Computed values

We ran HSE06 on MnTi4Zr (space group C2/m, no. 12) and found that its energy of formation is 0.2 eV/atom. When Cd3HgS5Zn (space group R3m, no. 160) is calculated with PBEsol, the energy of formation is -0.6 eV/atom. When SbSe2 (space group C2/m) is calculated with r2SCAN+D3(BJ), the energy of formation is -0.2 eV/atom. When CoIrSi2Sr (space group I-4m2, no. 119) is calculated with OFR2 (remark: doubtful: it includes the strain energy of another functional's geometry), the energy of formation is -0.7 eV/atom. When CaIn2Pd4Sn (space group R-3m, no. 166) is calculated with r2SCAN+D3(BJ)-ATM, the energy of formation is -0.6 eV/atom. When V2CrC2 (space group Cmc21) is calculated with PBEsol, the energy of formation is -0.4 eV/atom. When GeMg4N8SiTi2 (space group Pm, no. 6) is calculated with LDA (remark: doubtful: it includes the strain energy of another functional's geometry), the energy of formation is -1.3 eV/atom. When Cu4NaS2Se2 (space group P3m1, no. 156) is calculated with PET-OMat-S (machine-learned potential), the energy of formation is -0.3 eV/atom. We ran BEEF-vdW on Ir3Mn (space group Pm-3m, no. 221) (remark: doubtful: it includes the strain energy of another functional's geometry) and found that its energy of formation is -0.2 eV/atom. When AgCdLiSSe3Si (space group P1, no. 1) is calculated with PET-OMAD-S+D3(BJ) (machine-learned potential), the energy of formation is -0.6 eV/atom. We ran WC on AgCdGaTe3 (space group Cm, no. 8) (remark: doubtful: it includes the strain energy of another functional's geometry) and found that its energy of formation is -0.2 eV/atom. When Ag6Ba2In (space group P-3m1, no. 164) is calculated with HSE06 (remark: doubtful: it includes the strain energy of another functional's geometry), the energy of formation is -0.2 eV/atom. When GeSe12Sn5 (space group C2, no. 5) is calculated with PET-OMat-S+D3(BJ) (machine-learned potential), the energy of formation is -0.3 eV/atom. When a free-standing 2D crystal of Sb2SiTe4 (space group R-3m, no. 166) (1 layer) is calculated with HSE06 (remark: doubtful: it includes the strain energy of another functional's geometry), the energy of formation is 0.0 eV/atom. When CrIn2O6Sc (space group R3, no. 146) is calculated with PBEsol, the energy of formation is -2.2 eV/atom. We ran PBEsol on CrTi2 (space group I4/mmm, no. 139) and found that its energy of formation is 0.1 eV/atom.